Task: estimate the r2SCAN meta-GGA result for a (110)-oriented surface of Pt<sub>3</sub>PdNi<sub>4</sub> (P4mm, #99) (5.7 Å film).
Answer: net magnetization 0.7 μ_B/atom

Task: estimate the DFT-LDA result for Fe2Ir2Mn2AlGa (P-4m2).
Answer: net magnetization 0.7 μ_B/atom

Task: estimate the r2SCAN meta-GGA result for a (10-10)-oriented surface of TiFeP (P-62m, #189) (5.1 Å film).
Answer: net magnetization 0.7 μ_B/atom

Q: What does SCAN give for NaLi3Mn2Br4Cl4 (Pm)?
A: The net magnetization is 0.7 μ_B/atom.